First-principles data

r2SCAN+rVV10 run on tetragonal PdRb2F5 (P4/mmm) finished: elastic modulus (E) = 37 GPa